With r2SCAN+rVV10, we obtain for cubic HfV2Si (Fm-3m) (+3% [001] uniaxial strain) (remark: doubtful) a computed band-gap energy of 0.00 eV.